Simulation summary

F7Hg2K (Cmmm) by r2SCAN -> magnitude of C_Q(Hg) 105 MHz, highest zero-field quadrupole resonance frequency of the Hg nuclei 54.0 MHz
AlAuPd (P-62m) by r2SCAN -> magnitude of C_Q(Au) 109 MHz, highest zero-field quadrupole resonance frequency of the Au nuclei 61.8 MHz
IrNi2Zn8 (C2/m) by r2SCAN -> magnitude of C_Q(Ir) 208 MHz, highest zero-field quadrupole resonance frequency of the Ir nuclei 104 MHz
CaGa12Ir6 (R-3m) by r2SCAN -> magnitude of C_Q(Ir) 198 MHz, highest zero-field quadrupole resonance frequency of the Ir nuclei 113 MHz
Al4CoIrY2 (Amm2) by r2SCAN -> magnitude of C_Q(Ir) 139 MHz, highest zero-field quadrupole resonance frequency of the Ir nuclei 69.8 MHz
Al2Ir2NiTi3Zn (Amm2) by r2SCAN -> magnitude of C_Q(Ir) 352 MHz, highest zero-field quadrupole resonance frequency of the Ir nuclei 177 MHz
F6HgNa2 (Pnnm) by r2SCAN -> magnitude of C_Q(Hg) 48.6 MHz, highest zero-field quadrupole resonance frequency of the Hg nuclei 28.0 MHz
Al3Ir2Mg2 (C2/m) by r2SCAN -> magnitude of C_Q(Ir) 446 MHz, highest zero-field quadrupole resonance frequency of the Ir nuclei 228 MHz
Au2TaZn (P4/mmm) by r2SCAN -> magnitude of C_Q(Au) 30.3 MHz, highest zero-field quadrupole resonance frequency of the Au nuclei 15.2 MHz
AuIr2Ta2 (P4/mbm) by r2SCAN -> magnitude of C_Q(Ir) 118 MHz, highest zero-field quadrupole resonance frequency of the Ir nuclei 59.2 MHz, main component V_zz of the EFG tensor at Au 15.6 ×10²¹ V/m², (V_xx − V_yy)/V_zz at the Au site 0.00, magnitude of C_Q(Au) 207 MHz, highest zero-field quadrupole resonance frequency of the Au nuclei 103 MHz
Al3IrLa2 (P6_3/mmc) by r2SCAN -> magnitude of C_Q(Ir) 99.6 MHz, highest zero-field quadrupole resonance frequency of the Ir nuclei 49.8 MHz
CaAuIn3 (I4mm) by r2SCAN -> magnitude of C_Q(Au) 204 MHz, highest zero-field quadrupole resonance frequency of the Au nuclei 102 MHz
CaAu3 (P63/mmc) by r2SCAN -> magnitude of C_Q(Au) 152 MHz, highest zero-field quadrupole resonance frequency of the Au nuclei 78.9 MHz
AcNpPO2 (Cmcm) by r2SCAN -> magnitude of C_Q(O) 0.293 MHz, highest zero-field quadrupole resonance frequency of the O nuclei 0.086 MHz
Te8Ti3V (R-3m) by r²SCAN+rVV10 -> magnitude of C_Q(V) 6.08 MHz, highest zero-field quadrupole resonance frequency of the V nuclei 1.24 MHz
AuPd2Sc5 (I4/mcm) by r2SCAN -> magnitude of C_Q(Au) 158 MHz, highest zero-field quadrupole resonance frequency of the Au nuclei 79.0 MHz
AuCl6Cs2H (I4/mmm) by r²SCAN+rVV10 -> magnitude of C_Q(Au) 19.6 MHz, highest zero-field quadrupole resonance frequency of the Au nuclei 9.79 MHz
RbHg2F8 (C2/m) by r²SCAN+rVV10 -> magnitude of C_Q(Hg) 117 MHz, highest zero-field quadrupole resonance frequency of the Hg nuclei 62.0 MHz
BaIr2P2 (C2/c) by r2SCAN -> magnitude of C_Q(Ir) 338 MHz, highest zero-field quadrupole resonance frequency of the Ir nuclei 187 MHz
KAuPTe3 (C2/m) by r²SCAN+rVV10 -> magnitude of C_Q(Au) 638 MHz, highest zero-field quadrupole resonance frequency of the Au nuclei 319 MHz
AuGe2Ni (P-3m1) by r2SCAN -> magnitude of C_Q(Au) 328 MHz, highest zero-field quadrupole resonance frequency of the Au nuclei 164 MHz
AgCs2H6Ir (P-3m1) by r2SCAN -> magnitude of C_Q(Ir) 173 MHz, highest zero-field quadrupole resonance frequency of the Ir nuclei 86.7 MHz
FeGa3Sn2Y3 (P-62m) by r2SCAN -> magnitude of C_Q(Ga) 37.1 MHz, highest zero-field quadrupole resonance frequency of the Ga nuclei 18.6 MHz, main component V_zz of the EFG tensor at Sn -15.9 ×10²¹ V/m², (V_xx − V_yy)/V_zz at the Sn site 0.05
AuCoLa2 (Amm2) by r2SCAN -> magnitude of C_Q(Au) 207 MHz, highest zero-field quadrupole resonance frequency of the Au nuclei 119 MHz
AlAuBa (P2_13) by r2SCAN -> magnitude of C_Q(Au) 561 MHz, highest zero-field quadrupole resonance frequency of the Au nuclei 281 MHz
AlAu2Cu4 (I4/mmm) by r2SCAN -> magnitude of C_Q(Au) 235 MHz, highest zero-field quadrupole resonance frequency of the Au nuclei 119 MHz
AuHg2InS4 (I-42m) by r²SCAN+rVV10 -> magnitude of C_Q(Au) 57.1 MHz, highest zero-field quadrupole resonance frequency of the Au nuclei 28.6 MHz
Mg2Au2Sn (P4/mbm) by r2SCAN -> magnitude of C_Q(Au) 119 MHz, highest zero-field quadrupole resonance frequency of the Au nuclei 66.4 MHz
Ba6Sr8Ir (R-3) by r2SCAN -> magnitude of C_Q(Ir) 18.4 MHz, highest zero-field quadrupole resonance frequency of the Ir nuclei 9.22 MHz
Ba2O8OsU (P-1) by r2SCAN -> magnitude of C_Q(Os) 201 MHz, highest zero-field quadrupole resonance frequency of the Os nuclei 109 MHz
AuCu2Se4Sn (I-42m) by r2SCAN -> magnitude of C_Q(Au) 24.1 MHz, highest zero-field quadrupole resonance frequency of the Au nuclei 12.0 MHz
Al4IrNiSr2 (Amm2) by r2SCAN -> magnitude of C_Q(Ir) 444 MHz, highest zero-field quadrupole resonance frequency of the Ir nuclei 225 MHz